Simulation summary

Calculations on BiO$_3$Sc in R3c with HSE06 yield a calculated lowest direct bandgap of 4.362 eV.
Calculations on Au$_2$Br$_3$Rb in Cmcm (on the lattice of CsAu2Br3) with LDA yield a calculated lowest direct bandgap of 1.302 eV.